Calculated properties

| crystal | space group | system | theory | remark | highest zone-center phonon frequency [cm-1] |
|---|---|---|---|---|---|
| V₃C₂ | R3̄c | - | HSE | without LO-TO splitting | 747 |
| Cd3Sn3S2Se4 | P-3m1 | on the lattice of Pb3Sn3S2Se4 | r²SCAN | without LO-TO splitting | 196 |
| GaAl₃N₃As | Pm | under uniaxial strain of +1.6% in the [100] direction, other dimensions fixed | GGA-PBEsol | without LO-TO splitting | 691 |
| ordered Ga₀.₅Al₁.₅PBi | R3m | +0.75% (0001) biaxial strain | r²SCAN | without LO-TO splitting | 426 |